{"formula": "ScMgAgIn", "sg": "F-43m, #216", "xc": "DFT (r2SCAN)", "volume [Å³ per atom]": 20}
{"formula": "SrLaBi", "sg": "P4/nmm", "xc": "r2SCAN+rVV10", "magnetisation [T]": 0.009}
{"formula": "RbCr₅S₈", "sg": "C2/m, #12", "xc": "DFT (r2SCAN)", "elastic constant (C44) [GPa]": 41.3, "elastic constant (C55) [GPa]": 31.5, "elastic constant (C66) [GPa]": 42.8, "elastic constant (C15) [GPa]": 2.4, "elastic constant (C25) [GPa]": 6.5, "elastic constant (C35) [GPa]": 15.7}
{"formula": "LiCeCu₂P₂", "sg": "P-3m1, #164", "xc": "DFT (r2SCAN)", "resistivity times mean free path along worst axis [×10⁻¹⁶ Ω m²]": 130, "spin polarisation of current [%]": -10}
{"formula": "Zr₆RuN", "sg": "P-1, #2", "xc": "DFT (r2SCAN)", "interband ε2 (3 eV)": 17, "interband ε2 (5 eV)": 8.1}
{"formula": "BaSrSnO₄", "sg": "Cmcm, #63", "case": "recoil-free γ-ray resonance absorption by tin-119", "xc": "DFT (r2SCAN)", "isomer shift against CaSnO3 or SnO2 (Sn) [mm/s]": 0.14, "quadrupole splitting (Sn) [mm/s]": 0.65, "field gradient Vzz (Sn) [×10²¹ V/m²]": -7.79, "field gradient's asymmetry (Sn)": 0.01}
{"formula": "AgAu4Zn3", "sg": "I4/mmm", "xc": "DFT (r2SCAN)", "energy of formation [eV per atom]": -0.2}
{"formula": "V₄W₄Mo₃", "sg": "C2/m, #12", "xc": "DFT (r2SCAN)", "states at Fermi level with spin-orbit coupling [per eV per atom]": 0.53}
{"formula": "Zr₂AuP", "sg": "R-3m, #166", "xc": "DFT (r2SCAN)", "field gradient Vzz (Zr) [×10²¹ V/m²]": 1.86, "field gradient's asymmetry (Zr)": 0.00, "quadrupole coupling size (Zr) [MHz]": 7.91, "highest NQR line (Zr) [MHz]": 2.37, "field gradient Vzz (P) [×10²¹ V/m²]": -0.08, "field gradient's asymmetry (P)": 0.00}
{"formula": "Pd₂PtZn₃", "sg": "P4/mmm, #123", "xc": "DFT (r2SCAN)", "electrons per atom (filled shells, Pd 4d)": 9.6, "band centre from the Fermi level (filled shells, Pd 4d) [eV]": -3.28, "electrons per atom (filled shells, Pt 5d)": 9.3, "band centre from the Fermi level (filled shells, Pt 5d) [eV]": -3.54, "electrons per atom (filled shells, Zn 3d)": 10, "band centre from the Fermi level (filled shells, Zn 3d) [eV]": -7.49}
{"formula": "Zr₆MoIn", "sg": "R-3, #148", "xc": "DFT (r2SCAN)", "remark": "metallic, and in good metals electrons carry most of the heat", "bulk over shear modulus": 2.27, "longitudinal sound speed [km/s]": 4.65, "transverse sound speed [km/s]": 2.45, "mean sound speed [km/s]": 2.74, "Debye temperature [K]": 291, "minimum lattice thermal conductivity [W/(m K)]": 0.68}
{"formula": "CaHPO₃·H₂O", "sg": "P2₁/c, #14", "xc": "hybrid DFT (HSE06)", "calculated band gap [eV]": 8.1}
{"formula": "C₆H₈MnN₈O₄", "sg": "Pnnm, #58", "xc": "r2SCAN+rVV10", "mean spins with what they induce (Mn) [μB]": 5}
{"formula": "Y₅Si₂Bi₂", "sg": "Cmce, #64", "xc": "r2SCAN+rVV10", "mean Bader basin volume (Y) [Å³]": 17.4, "mean Bader basin volume (Si) [Å³]": 32.5, "mean Bader basin volume (Bi) [Å³]": 43.9}
{"formula": "AlSeBr₇", "sg": "Pc, #7", "xc": "r2SCAN+rVV10 shifted to the HSE06 gap", "refractive index at 589 nm (at 24° from c)": 2.18, "refractive index at 589 nm (along b)": 2.31, "refractive index at 589 nm (at 13° from a)": 2.32}
{"formula": "EuGe2I6", "sg": "C2/m", "xc": "r2SCAN+rVV10", "mean electron mass [electron masses]": 0.53}
{"formula": "Ba₃Pd₈In", "sg": "R3m, #160", "xc": "DFT (r2SCAN)", "plasma frequency [eV]": 2.56, "rms Fermi velocity [×10⁵ m/s]": 3.55, "resistivity times mean free path [×10⁻¹⁶ Ω m²]": 28.2, "lowest plasma frequency [eV]": 2.36, "highest plasma frequency [eV]": 2.65, "resistivity times mean free path along best axis [×10⁻¹⁶ Ω m²]": 26.7}
{"formula": "NdZnTl", "sg": "P63/mmc", "xc": "DFT (r2SCAN)", "absorption of a small sphere in water (400 to 700 nm) [μm²/μm³]": 16, "absorption of a small sphere in water (700 to 1350 nm) [μm²/μm³]": 5.7}
{"formula": "K2VCl4F2", "sg": "C2/m", "xc": "r2SCAN+U+rVV10", "energy of formation [eV per atom]": -2.2}
{"formula": "YRuGe", "sg": "Pnma, #62", "xc": "DFT (r2SCAN)", "permittivity at 633 nm (ε1)": 3.2, "permittivity at 633 nm (ε2)": 16}
{"formula": "KTb(C2O4)(SO4)·H2O", "sg": "P21/c", "xc": "hybrid DFT (HSE06)", "remark": "4f levels left out", "calculated least direct gap [eV]": 5.06}
{"formula": "KZn₄Sb₃O₁₂", "sg": "R3, #146", "xc": "GW (G0W0@r2SCAN)", "calculated band gap [eV]": 4.3}
{"formula": "TiCrB3", "sg": "Cmcm", "xc": "DFT (r2SCAN)", "plasma frequency [eV]": 2.44, "rms Fermi velocity [×10⁵ m/s]": 2.05, "resistivity times mean free path [×10⁻¹⁶ Ω m²]": 18.9, "lowest plasma frequency [eV]": 2.40, "highest plasma frequency [eV]": 2.46, "resistivity times mean free path along best axis [×10⁻¹⁶ Ω m²]": 18.4}
{"formula": "VCr₂Ga", "sg": "Ama2, #40", "xc": "DFT (r2SCAN)", "states at the Fermi level per eV per atom of its element (V 3d)": 0.74, "states at the Fermi level per eV per atom of its element (Cr 3d)": 0.45, "states at the Fermi level per eV per atom of its element (Ga 4s)": 0.032, "states at the Fermi level per eV per atom of its element (Ga 4p)": 0.21}
{"formula": "cryolithionite (Na₃Li₃Al₂F₁₂)", "xc": "DFT (r2SCAN)", "bulk modulus [GPa]": 53}
{"formula": "PbFeO₄", "sg": "P2/c, #13", "xc": "r2SCAN+U", "mean Bader charge (Pb) [e]": 2.19, "mean Bader charge (Fe) [e]": 1.99, "mean Bader charge (O) [e]": -1.05}
{"formula": "Ba2CmReO6", "sg": "Fm-3m", "xc": "DFT (r2SCAN)", "nearest neighbours (Re–O) [Å]": 1.96, "nearest neighbours (Cm–O) [Å]": 2.29, "nearest neighbours (Ba–O) [Å]": 3.01}
{"formula": "LiC₄PN₄F₂", "sg": "Pbcm, #57", "xc": "DFT (r2SCAN)", "mean Bader basin volume (Li) [Å³]": 3.3, "mean Bader basin volume (C) [Å³]": 11.1, "mean Bader basin volume (P) [Å³]": 3.0, "mean Bader basin volume (N) [Å³]": 23.6, "mean Bader basin volume (F) [Å³]": 15.7}
{"formula": "AgMgCo₂F₈", "sg": "Amm2, #38", "xc": "r2SCAN+U shifted to the HSE06 gap", "calculated onset above band gap [eV]": 0.00, "onset of direct absorption at 10 per μm [eV]": 0.89, "direct absorption at 589 nm [per μm]": 4.9, "efficiency of an ideal solar cell 0.5 μm thick by direct absorption [%]": 21.0}
{"formula": "Mg3Ru2PdSn3", "sg": "P-62m", "xc": "DFT (r2SCAN)", "plasma frequency [eV]": 3.63, "rms Fermi velocity [×10⁵ m/s]": 4.70, "resistivity times mean free path [×10⁻¹⁶ Ω m²]": 18.6, "lowest plasma frequency [eV]": 3.26, "highest plasma frequency [eV]": 3.79, "resistivity times mean free path along best axis [×10⁻¹⁶ Ω m²]": 17.9}
{"formula": "Y₇AgS₅", "sg": "Cmcm, #63", "xc": "DFT (r2SCAN)", "field gradient Vzz (Ag) [×10²¹ V/m²]": -7.95, "field gradient's asymmetry (Ag)": 0.37}
{"formula": "SnTaTe₂", "sg": "P6₃/mmc, #194", "xc": "r2SCAN+rVV10", "electrons per atom (filled shells, Sn 5s)": 1.8, "band centre from the Fermi level (filled shells, Sn 5s) [eV]": -6.53, "electrons per atom (filled shells, Sn 5p)": 2.2, "band centre from the Fermi level (filled shells, Sn 5p) [eV]": -2.61, "electrons per atom (filled shells, Ta 5d)": 4.2, "band centre from the Fermi level (filled shells, Ta 5d) [eV]": -2.38}